Crystal; Space group; System; Method; Remark; Result
trigonal SnGeSi4; P3m1; [0001] axis strained uniaxially by -1.6%; hybrid DFT (HSE06); -; "strain energy Es 2.998 meV atom⁻¹; applied uniaxial stress (σ > 0 for tension) -2.648 GPa"
PbSnS2; R-3m; +1.5% biaxial strain in the (0001) plane, other dimensions held; MS1; -; "strain energy Es 4.098 meV atom⁻¹; average in-plane stress (σxx + σyy)/2 (tensile > 0) 1.753 GPa"
Zn3S2Se; R3m; +1.5% biaxial strain in the (0001) plane; DFT (r2SCAN); -; "strain energy Es 4.028 meV atom⁻¹; average in-plane stress (σxx + σyy)/2 (tensile > 0) 2.173 GPa"
tetragonal MnLiCsTe2; I-4m2; ε_biax = +1.6% in the (001) plane, all other strains zero; SevenNet-0 (machine-learned potential); not the ground state; "strain energy Es 2.652 meV atom⁻¹; average in-plane stress (σxx + σyy)/2 (tensile > 0) 0.770 GPa"